First-principles data

| crystal | space group | case | theory | result | observed |
|---|---|---|---|---|---|
| ZrSnS₂Te₂ | P3m1, trigonal | +1.5% axial strain along [11-20] at fixed cross-section | HISS | mean density of states in a window of roughly ±0.2 eV centred on EF 0.135 states/eV per atom | - |
| GeSiC | P3m1, trigonal | -1% [0001] uniaxial strain | PBEsol | mean density of states in a window of roughly ±0.2 eV centred on EF 0.200 states/eV per atom; strain-induced change in total energy 0.963 meV atom⁻¹; longitudinal stress in uniaxial tension (+) or compression (−) -2.221 GPa | - |
| D03 triiron aluminide | - | (111) in-plane biaxial strain of +2.4% | LAK | mean density of states in a window of roughly ±0.2 eV centred on EF 0.725 states/eV per atom; ⟨vF⟩ 3.517 10⁵ m/s; spin polarization P close to the Fermi level -59.17 %; highest spin magnetic moment among all atomic sites 2.926 μ_B; strain-induced change in total energy 11.07 meV atom⁻¹; mean biaxial stress (tension positive) 6.259 GPa | unstrained Fe3Al (D03, Fm-3m): ordered moment = 2.14 μB (for Fe, the other Fe site, not Fe1) |
| BaIr2Sb2 | I4/mmm | - | LDA | mean density of states in a window of roughly ±0.2 eV centred on EF 0.519 states/eV per atom | - |
| GaAl₃N₃As | Cm, monoclinic | at p = 6 GPa | HSE06 | mean density of states in a window of roughly ±0.2 eV centred on EF 0.030 states/eV per atom | - |
| ordered WTa₀.₅Nb₀.₅C₂ | Pmmm, orthorhombic | - | r²SCAN+SOC | mean density of states in a window of roughly ±0.2 eV centred on EF 0.403 states/eV per atom | - |
| MgLaPt intermetallic | P4/nmm, tetragonal | - | BLYP | mean density of states in a window of roughly ±0.2 eV centred on EF 0.698 states/eV per atom | - |
| Nb₃Co₂Cu intermetallic | P-3m1, trigonal | - | r²SCAN+rVV10 | mean density of states in a window of roughly ±0.2 eV centred on EF 0.804 states/eV per atom | - |
| In5Cu | P-3m1 | - | HSE06 | mean density of states in a window of roughly ±0.2 eV centred on EF 0.381 states/eV per atom | - |
| NbMo₂Se₂Te₄ | P3m1, trigonal | (0001) in-plane biaxial strain of -4.5% | rVV10 | mean density of states in a window of roughly ±0.2 eV centred on EF 0.470 states/eV per atom; strain-induced change in total energy 49.69 meV atom⁻¹; mean biaxial stress (tension positive) -7.463 GPa | - |
| ordered Si₂.₅Ge₁.₅C | R3m, rhombohedral | at p = 2 GPa | GFN1-xTB (tight binding) | mean density of states in a window of roughly ±0.2 eV centred on EF 0.112 states/eV per atom | - |
| AuAl intermetallic | P6/mmm, hexagonal | - | r²SCAN+SOC | mean density of states in a window of roughly ±0.2 eV centred on EF 0.328 states/eV per atom | - |
| Au₂CuSn intermetallic | R3m, rhombohedral | (10-10) plane strained biaxially by -1.5%, remaining dimensions unchanged | PBEsol | mean density of states in a window of roughly ±0.2 eV centred on EF 0.342 states/eV per atom; ⟨vF⟩ 9.818 10⁵ m/s; strain-induced change in total energy 6.436 meV atom⁻¹; mean biaxial stress (tension positive) -3.786 GPa | - |
| copper manganese selenide (Cu₄MnSe₄) | I-42m, tetragonal | - | PBEsol+SOC | mean density of states in a window of roughly ±0.2 eV centred on EF 0.398 states/eV per atom; highest spin magnetic moment among all atomic sites 3.379 μ_B; maximum absolute local orbital moment 0.019 μ_B | - |
| TiTaAl₆ intermetallic | P4/mmm, tetragonal | - | MS-PBEl | mean density of states in a window of roughly ±0.2 eV centred on EF 0.274 states/eV per atom | - |
| TaCr2Mn | F-43m | +2.4% biaxial strain in the (111) plane, other dimensions held | HSE06 | mean density of states in a window of roughly ±0.2 eV centred on EF 0.280 states/eV per atom; ⟨vF⟩ 3.125 10⁵ m/s; strain-induced change in total energy 24.06 meV atom⁻¹; mean biaxial stress (tension positive) 12.25 GPa | - |
| NbRu₂Pt intermetallic | P4/mmm, tetragonal | strained +3.38% in shear between [100] and [001] | PBEsol | mean density of states in a window of roughly ±0.2 eV centred on EF 0.767 states/eV per atom; ⟨vF⟩ 4.620 10⁵ m/s; strain-induced change in total energy 11.94 meV atom⁻¹; shearing stress 7.760 GPa | - |
| ZnCu₅ intermetallic | P4/mmm, tetragonal | - | BLYP | mean density of states in a window of roughly ±0.2 eV centred on EF 0.288 states/eV per atom | - |
| NbMn4Cd | F-43m | on the lattice of NbMn4In | HSE06 | mean density of states in a window of roughly ±0.2 eV centred on EF 0.382 states/eV per atom; spin polarization P close to the Fermi level 34.04 %; highest spin magnetic moment among all atomic sites 4.078 μ_B | - |
| Zr2NTe | P63/mmc | - | TM | mean density of states in a window of roughly ±0.2 eV centred on EF 0.409 states/eV per atom | - |
| VMo₃ intermetallic | P4/mmm, tetragonal | - | WC | mean density of states in a window of roughly ±0.2 eV centred on EF 0.496 states/eV per atom; ⟨vF⟩ 6.850 10⁵ m/s | - |
| Ag2In | C2/m | on the lattice of Mg2In | optPBE-vdW | mean density of states in a window of roughly ±0.2 eV centred on EF 0.369 states/eV per atom | - |
| Heusler Rh₂CuSn | - | - | HSEsol+SOC | mean density of states in a window of roughly ±0.2 eV centred on EF 0.287 states/eV per atom; ⟨vF⟩ 7.045 10⁵ m/s | - |
| Mo₃Al₂Cu₃ intermetallic | P-4m2, tetragonal | - | rev-vdW-DF2 | mean density of states in a window of roughly ±0.2 eV centred on EF 0.621 states/eV per atom | - |